Within DFT (LDA), vanadium on the W site (site 2 of 2) in Mo2SSe7W2 in P3m1, #156 (on 1 of 6 sublattice sites) (remark: doubtful: it includes the strain energy of another functional's geometry) is found to have a ΔE_sub of -0.44 eV.
Within DFT (r2SCAN), substitutional Cl (ClSe) in t-selenium (on 1 of 27 sublattice sites) (remark: doubtful: it includes the strain energy of another functional's geometry) is found to have a ΔE_sub of 0.62 eV.
As on the S site (AsS) (next to 1 Ti and 2 Zr) in S2Se2TiZr in Pm, #6 (on 1 of 8 sublattice sites) was studied in r2SCAN+D3(BJ), where its ΔE_sub equals 2.53 eV.
N on the O site (NO) (site 4 of 4) in Mg4O7Zn3 in C2/m, #12 (on 1 of 21 sublattice sites) was studied in DFT (r2SCAN) (remark: doubtful: it includes the strain energy of another functional's geometry), where its ΔE_sub equals 5.30 eV.